Calculated properties

Compound, Space group, System, Method, Remark, Result
Al3Ni2, "P-3m1, No. 164", helium diffusing interstitially, DFT-r2SCAN, not checked against measurements, migration energy for three-dimensional diffusion excluding zero-point energy 3.95 eV; migration energy for three-dimensional diffusion including zero-point energy 3.93 eV
Mo2C, "Pbcn, No. 60", "sulfur diffusing interstitially, stable configuration: substitutional S on the C sublattice plus the ejected C atom", PBEsol on rescaled r²SCAN geometries, "not checked against measurements; the lowest interstitial has a host atom off its site, which may take a high barrier to reach; in the undisturbed crystal it would dissolve less, bind to vacancies more strongly and perhaps move faster; reaching this path from the most stable site may cost more", migration energy for three-dimensional diffusion excluding zero-point energy 2.70 eV; migration energy Em for three-dimensional diffusion including r2SCAN ZPE 2.70 eV
RhSi, Pnma, C migration by the interstitial mechanism, RPBE on rescaled r²SCAN geometries, not checked against measurements, migration energy for three-dimensional diffusion excluding zero-point energy 1.12 eV; migration energy Em for three-dimensional diffusion including r2SCAN ZPE 1.08 eV
WN, "Pm-3m, No. 221", helium diffusing interstitially, RPBE on rescaled r²SCAN geometries, not checked against measurements; a lower path may have been missed, migration energy for three-dimensional diffusion excluding zero-point energy 4.78 eV; migration energy Em for three-dimensional diffusion including r2SCAN ZPE 4.74 eV
TaN, P-62m, "Ar migration by the interstitial mechanism, on the way Ar takes a site of N and pushes that atom out", RPBE on rescaled r²SCAN geometries, "not checked against measurements; the small cell strains the interstitial, raising its energy; the small cell strains the saddle, raising its energy; a lower path may have been missed", migration energy for three-dimensional diffusion excluding zero-point energy 3.27 eV; migration energy Em for three-dimensional diffusion including r2SCAN ZPE 3.25 eV
CoSi, "P213, No. 198", "iodine diffusing interstitially, stable configuration: substitutional I on the Si sublattice plus the ejected Si atom", RPBE on rescaled r²SCAN geometries, "not checked against measurements; the small cell strains the interstitial, raising its energy; the small cell strains the saddle, raising its energy", migration energy for three-dimensional diffusion excluding zero-point energy 2.45 eV; migration energy Em for three-dimensional diffusion including r2SCAN ZPE 2.45 eV
Ni3Al, Pm-3m, S migration by the interstitial mechanism, DFT-r2SCAN, "not checked against measurements; run without spin, though r2SCAN would give the crystal moments", migration energy for three-dimensional diffusion excluding zero-point energy 1.76 eV; migration energy for three-dimensional diffusion including zero-point energy 1.73 eV
Ti, "P63/mmc, No. 194", phosphorus diffusing interstitially, r²SCAN+rVV10 on rescaled r²SCAN geometries, not checked against measurements; reaching this path from the most stable site may cost more, migration energy for three-dimensional diffusion excluding zero-point energy 1.05 eV; migration energy Em for three-dimensional diffusion including r2SCAN ZPE 1.02 eV
W2C, P-31m, Cl migration by the interstitial mechanism, r²SCAN+rVV10 on rescaled r²SCAN geometries, not checked against measurements; the barrier for three-dimensional diffusion is at rougher settings; reaching this path from the most stable site may cost more, migration energy for three-dimensional diffusion excluding zero-point energy 2.27 eV; migration energy Em for three-dimensional diffusion including r2SCAN ZPE 2.26 eV
HfN, "Fm-3m, No. 225", "carbon diffusing interstitially, stable configuration: substitutional C on the N sublattice plus the ejected N atom", RPBE on rescaled r²SCAN geometries, not checked against measurements; reaching this path from the most stable site may cost more, migration energy for three-dimensional diffusion excluding zero-point energy 2.27 eV; migration energy Em for three-dimensional diffusion including r2SCAN ZPE 2.25 eV
NiSi2, Fm-3m, N migration by the interstitial mechanism, r²SCAN+rVV10 on rescaled r²SCAN geometries, not checked against measurements, migration energy for three-dimensional diffusion excluding zero-point energy 0.38 eV; migration energy Em for three-dimensional diffusion including r2SCAN ZPE 0.35 eV
NbN, "P-6m2, No. 187", "chlorine diffusing interstitially, stable configuration: substitutional Cl on the N sublattice plus the ejected N atom", PBEsol on rescaled r²SCAN geometries, "not checked against measurements; the small cell strains the interstitial, raising its energy; the small cell strains the saddle, raising its energy; a lower path may have been missed; reaching this path from the most stable site may cost more", migration energy for three-dimensional diffusion excluding zero-point energy 3.86 eV; migration energy Em for three-dimensional diffusion including r2SCAN ZPE 3.84 eV
Pd2Si, P-62m, "Cl migration by the interstitial mechanism, on the way Cl takes a site of Pd and pushes that atom out", DFT-r2SCAN, "not checked against measurements; the whole cell distorts at a saddle, so it may depend much on the cell's size; the small cell strains the saddle, raising its energy; one hop wasn't confirmed by a DFT saddle, so a barrier may be higher; a lower path may have been missed", migration energy for three-dimensional diffusion excluding zero-point energy 2.23 eV; migration energy for three-dimensional diffusion including zero-point energy 2.23 eV
ZrN, "Fm-3m, No. 225", "boron diffusing interstitially, stable configuration: substitutional B on the N sublattice plus the ejected N atom", r²SCAN+rVV10 on rescaled r²SCAN geometries, not checked against measurements, migration energy for three-dimensional diffusion excluding zero-point energy 2.68 eV; migration energy Em for three-dimensional diffusion including r2SCAN ZPE 2.64 eV
Al, Fm-3m, He migration by the interstitial mechanism, r²SCAN+rVV10 on rescaled r²SCAN geometries, not checked against measurements, migration energy for three-dimensional diffusion excluding zero-point energy 0.15 eV; migration energy Em for three-dimensional diffusion including r2SCAN ZPE 0.11 eV
Au, "Fm-3m, No. 225", carbon diffusing interstitially, DFT-r2SCAN, this method missed its lab check on diffusivities, migration energy for three-dimensional diffusion excluding zero-point energy 0.57 eV; migration energy for three-dimensional diffusion including zero-point energy 0.53 eV
ZrC, "Fm-3m, No. 225", boron diffusing interstitially, RPBE on rescaled r²SCAN geometries, not checked against measurements, migration energy for three-dimensional diffusion excluding zero-point energy 0.46 eV; migration energy Em for three-dimensional diffusion including r2SCAN ZPE 0.46 eV
Zr, "P63/mmc, No. 194", boron diffusing interstitially, PBEsol on rescaled r²SCAN geometries, the same calculation in r2SCAN missed its lab check on diffusivities, migration energy for three-dimensional diffusion excluding zero-point energy 1.42 eV; migration energy Em for three-dimensional diffusion including r2SCAN ZPE 1.38 eV